## orthorhombic HfZrV2Si2Ge2 (space group Pmm2, No. 25), 1 + 1 superlattice
PBEsol results
mean distance from Hf to its 10 nearest neighbours: 2.792 Å